Computed values

## SiO<sub>2</sub>(101) (α-cristobalite, 4.9 single silanols/nm²), band of the bend of CH bonded to two C and Hf (mixed with the C-C stretch of CH bonded to two C and Hf; the 3rd highest in wavenumber of 5 such; 2 modes per cell) at the reacting site before the step O-Hf(C5H5)(OH)2* + H2O → O-Hf(OH)3* + CpH (earlier: HfCp(NMe2)3 binds at O-H and loses NMe2 as HNMe2, then H2O replaces the grafted group's NMe2 with OH, releasing HNMe2 (twice)), 1.6 nm² supercell
r2SCAN+rVV10 results
share of the named motion in the band: 58 %